Calculated properties

## BiAlIrO6 in P-31c
r2SCAN results
Vzz(Ir): 6.42 ×10²¹ V/m²
asymmetry parameter η of the Ir EFG tensor: 0.23
size of the Ir NMR quadrupolar coupling CQ: 127 MHz
highest pure quadrupole resonance frequency of iridium: 63.9 MHz

## La3Ir2Zn4 in C2/m
r2SCAN results
Vzz(Ir): 27.8 ×10²¹ V/m²
asymmetry parameter η of the Ir EFG tensor: 0.97
size of the Ir NMR quadrupolar coupling CQ: 548 MHz
highest pure quadrupole resonance frequency of iridium: 314 MHz

## WRh5Pt2 in I4/mmm
r2SCAN results
Vzz(Pt): 4.96 ×10²¹ V/m²
asymmetry parameter η of the Pt EFG tensor: 0.00

## TiTaNiAu in P4mm
r2SCAN results
Vzz(Au): -16.9 ×10²¹ V/m²
asymmetry parameter η of the Au EFG tensor: 0.00
size of the Au NMR quadrupolar coupling CQ: 223 MHz
highest pure quadrupole resonance frequency of gold: 112 MHz

## Sr2Ni2Ir in Immm
r2SCAN results
Vzz(Ir): -9.11 ×10²¹ V/m²
asymmetry parameter η of the Ir EFG tensor: 0.53
size of the Ir NMR quadrupolar coupling CQ: 180 MHz
highest pure quadrupole resonance frequency of iridium: 93.9 MHz

## Zr2CuAu in Pmma
r2SCAN results
Vzz(Au): -12.9 ×10²¹ V/m²
asymmetry parameter η of the Au EFG tensor: 0.65

## TiCoIr2 in P4/mmm
r2SCAN results
Vzz(Ir): 14.8 ×10²¹ V/m²
asymmetry parameter η of the Ir EFG tensor: 0.57
size of the Ir NMR quadrupolar coupling CQ: 291 MHz
highest pure quadrupole resonance frequency of iridium: 153 MHz

## K3OsH7 in Fmm2
r2SCAN results
Vzz(Os): -14.0 ×10²¹ V/m²
asymmetry parameter η of the Os EFG tensor: 0.11
size of the Os NMR quadrupolar coupling CQ: 292 MHz
highest pure quadrupole resonance frequency of osmium: 146 MHz

## LaAuZnAl2 in I-4m2
r2SCAN results
Vzz(Au): -11.3 ×10²¹ V/m²
asymmetry parameter η of the Au EFG tensor: 0.00

## Ba6ZnIn3 in P21/m
r2SCAN results
Vzz(Zn): 3.58 ×10²¹ V/m²
asymmetry parameter η of the Zn EFG tensor: 0.22
size of the Zn NMR quadrupolar coupling CQ: 10.6 MHz
highest pure quadrupole resonance frequency of zinc: 3.14 MHz

## La2Pt3Ga6 in P-62m
r2SCAN results
Vzz(Pt): 11.3 ×10²¹ V/m²
asymmetry parameter η of the Pt EFG tensor: 0.68

## Ba3PdPt in C2/m
r2SCAN results
Vzz(Pt): -1.75 ×10²¹ V/m²
asymmetry parameter η of the Pt EFG tensor: 0.54

## Zr3NiPdAuZn3 in P-6
r2SCAN results
Vzz(Au): 16.5 ×10²¹ V/m²
asymmetry parameter η of the Au EFG tensor: 0.00
size of the Au NMR quadrupolar coupling CQ: 218 MHz
highest pure quadrupole resonance frequency of gold: 109 MHz

## Cs6Rb2Au2O in C2/m
r2SCAN results
Vzz(Au): -5.54 ×10²¹ V/m²
asymmetry parameter η of the Au EFG tensor: 0.09

## ordered LiHg0.5Cd0.5I3 in R3
r²SCAN+rVV10 results
Vzz(Hg): 48.8 ×10²¹ V/m²
asymmetry parameter η of the Hg EFG tensor: 0.00
size of the Hg NMR quadrupolar coupling CQ: 456 MHz
highest pure quadrupole resonance frequency of mercury: 228 MHz

## ordered Cs3AuBr0.5Cl1.5 in C2/m
r²SCAN+rVV10 results
Vzz(Au): 1.20 ×10²¹ V/m²
asymmetry parameter η of the Au EFG tensor: 0.03
size of the Au NMR quadrupolar coupling CQ: 15.8 MHz
highest pure quadrupole resonance frequency of gold: 7.92 MHz